Simulation summary

Formula, Symmetry, Case, Theory, Remark, Result
ZrCaGeO5, #15, -1.6% biaxial strain in the (001) plane, GGA-PBEsol, -, elastic strain energy 4.405 meV atom⁻¹; mean biaxial stress (tension positive) -3.384 GPa
NbTaGa2O8, #8, -, LDA, doubtful: it includes the strain energy of another functional's geometry, formation energy referenced to the C2/m phases of GaNbO4 and GaTaO4 0.258 meV atom⁻¹
TiSc, #164, 4 + 4 superlattice, PBEsol+SOC, -, calculated E_gap 0.00 eV
AlCa3AsO3, #194, -, r²SCAN, -, electron effective mass 0.21 mₑ
ScZrTaO6, P42nm, +1.2% biaxial strain in the (001) plane, r²SCAN, -, volume 12.4 A^3/atom
CuMgO2, #67, -, HSE12s, -, "near-Fermi-level density of states (DOS, window half-width ≈ 0.4 eV) 0.177 states/eV per atom"
Sn4S7Te, #6, -, r²SCAN+D3(BJ), -, calculated E_gap 0.00 eV
Pb3SeTe2, #15, -, r²SCAN, -, volume 33.0 A^3/atom